PBEsol+D3 gives rhombohedral CdInAlO₄ in R3m, no. 160 (remark: doubtful: the differences between the cells may be largely numerical noise or rounding) a CBM effective mass of 0.21 mₑ.
r2SCAN meta-GGA predicts that Cd2SnGeO6 in R3 (+1% biaxial strain in the (0001) plane) has a CBM effective mass of 0.16 mₑ.
revTPSS predicts that orthorhombic LaHfNO₂ in Pmma, no. 51 (at 3 GPa) has a CBM effective mass of 0.49 mₑ.
DFT (PBEsol) predicts that trigonal MgPb₂Zn₅Te₈ in P3m1, no. 156 has a CBM effective mass of 0.63 mₑ.
DFT (PBE) gives tetragonal ordered Sn₀.₅Si₀.₅Se₂ in I4̄, no. 82 a CBM effective mass of 0.81 mₑ.
DFT-LDA gives orthorhombic WSi₂O₆ in C222, no. 21 (remark: doubtful: the gap is so narrow that the bands may be inverted) a CBM effective mass of 1.25 mₑ.
DFT-LDA gives cubic lithia (Li₂O) in Pn3̄m, no. 224 a CBM effective mass of 0.56 mₑ.
DFT-LDA gives a sheet of MoSeTe (+2.4% biaxial strain in its plane) a CBM effective mass of 0.48 mₑ.